Calculations on a nearest-neighbor Fe$_{\mathrm{Ga}}$–Be$_{\mathrm{Ga}}$ pair in β-Ga$_{2}$O$_{3}$ (charge state -1, total spin 5/2, Ga sites with CN = 4 (avg. Ga–O 1.84 Å) and CN = 6 (avg. 2.00 Å), point group ≈ C1) with PBEsol on HSE06 geometries yield a net spin on all the Be atoms of 0.01 electrons, a net spin on all the Fe atoms of 4.03 electrons, a net spin on all the Ga atoms of 0.05 electrons and a net spin on all the O atoms of 0.90 electrons.